Calculated properties

[DFT-PBEsol] NbCoP (space group Pnma), (010) surface, 5.4 Å film: surface energy γ = 2.88 J/m²
[PET-OMat-S (machine-learned potential)] Sb3Ti5(101) surface (space group I4/mcm, tetragonal), d_slab = 4.8 Å: surface energy γ = 0.83 J/m²
[hybrid DFT (HSE06)] N3Sc2Y(100) surface (space group P21/m, monoclinic), d_slab = 5.6 Å: surface energy γ = 2.97 J/m²
[DFT-PBEsol] GaAl4N2As3 (space group R3m), (11-20) surface, 7.3 Å film (remark: doubtful: the cells may differ in a second way, such as a distortion that only some of them made, so their differences needn't come from the stated change): surface energy γ = 0.18 J/m²
[MACE-MPA-0 (machine-learned potential)] MgPt2Ta(110) surface (space group P4/mmm, tetragonal), d_slab = 6.1 Å: surface energy γ = 1.72 J/m²
[rigid-ion Morse (force field)] Zr2TiO6 (space group P42/mnm), (001) surface, 14.1 Å film: surface energy γ = 3.16 J/m²
[r2SCAN+D3(BJ)-ATM+SOC] BaCuScTe3(001) surface (space group P21/m, monoclinic), d_slab = 9.2 Å (remark: doubtful: it includes the strain energy of another functional's geometry): surface energy γ = 0.43 J/m²
[hybrid DFT (HSE06)] IrPTe(010) surface (space group Pmn21, orthorhombic), d_slab = 14.7 Å (remark: doubtful: it includes the strain energy of another functional's geometry): surface energy γ = 1.38 J/m²
[EAM (force field)] Al4CuNi(10-10) surface (space group P-3m1, trigonal), d_slab = 9.8 Å: surface energy γ = 1.24 J/m²
[DFT-PBEsol] GeHgRb2Se4(001) surface (space group I-42m, tetragonal), d_slab = 17.3 Å: surface energy γ = 0.61 J/m²
[DFT-PBEsol] Ni2Pd2Zn3(100) surface (space group R-3m, rhombohedral), d_slab = 10.0 Å: surface energy γ = 2.08 J/m²
[DFT (LDA)] AtCoO6Ra(11-20) surface (space group P312, trigonal), d_slab = 5.2 Å (remark: doubtful: it includes the strain energy of another functional's geometry): surface energy γ = 0.64 J/m²
[hybrid DFT (HSE06)] AlAsCa2Ge(010) surface (space group P21/m, monoclinic), d_slab = 8.5 Å: surface energy γ = 0.86 J/m²
[DFT (r2SCAN)] AgAu4Ga2La(11-20) surface (space group R-3m, rhombohedral), d_slab = 8.9 Å: surface energy γ = 0.89 J/m²
[BLYP] MgSr5(10-10) surface (space group P-62m, hexagonal), d_slab = 12.1 Å: surface energy γ = 0.41 J/m²
[hybrid DFT (HSE06)] BaGePRh2(100) surface (space group I4mm, tetragonal), d_slab = 6.0 Å (remark: doubtful: it includes the strain energy of another functional's geometry): surface energy γ = 1.23 J/m²
[optB88-vdW] Al4Mg2Sr3(010) surface (space group C2/m, monoclinic), d_slab = 9.6 Å (remark: doubtful: it includes the strain energy of another functional's geometry): surface energy γ = 0.81 J/m²
[BEEF-vdW] BaAl2Te4 (space group P4/nbm), (100) surface, 12.7 Å film (remark: doubtful: it includes the strain energy of another functional's geometry): surface energy γ = 0.24 J/m²
[MACE-MPA-0 (machine-learned potential)] Hf2NiC (space group Cmcm), (110) surface, 16.4 Å film: surface energy γ = 2.27 J/m²
[r2SCAN+rVV10] Al3Pd2RhZr3(10-10) surface (space group P-62m, hexagonal), d_slab = 18.5 Å (remark: doubtful: it includes the strain energy of another functional's geometry): surface energy γ = 2.24 J/m²
[DFT (LDA)] N5TiZr4(110) surface (space group I4/m, tetragonal), d_slab = 20.1 Å (remark: doubtful: it includes the strain energy of another functional's geometry): surface energy γ = 2.61 J/m²
[DFT (r2SCAN)] Ag3Cu4(010) surface (space group Cm, monoclinic), d_slab = 6.9 Å: surface energy γ = 1.33 J/m²
[hybrid DFT (HSE06)] H6IrLiRb2(11-20) surface (space group P-3m1, trigonal), d_slab = 11.8 Å: surface energy γ = 0.32 J/m²
[r2SCAN+D3(BJ)+SOC] AgBaBiSe3(010) surface (space group P21/m, monoclinic), d_slab = 6.4 Å (remark: doubtful: it includes the strain energy of another functional's geometry): surface energy γ = 0.67 J/m²